First-principles data

Crystal; Space group; Theory; Result; measured
CTiV; I-42d; DFT (r2SCAN); magnetic moment per atom 0.0 μ_B/atom; -
CsHf4NO7; Cm; DFT (r2SCAN); "crystallographic density Dx 8.48 g cm⁻³; E_hull (compound itself excluded from the hull) 13 meV per atom; energy of cohesion 7.19 eV per atom"; -
alpha-quartz O2Si; -; DFT-PBEsol; "shear modulus 40 GPa; E 85 GPa"; shear modulus 45 GPa (quartz, isotropic polycrystalline average), Young's modulus 75.8 GPa (quartz, single crystal, whisker, 2-10 micron)
NPbTi2; P63/mmc; OFR2; magnetic moment per atom 0.0 μ_B/atom; -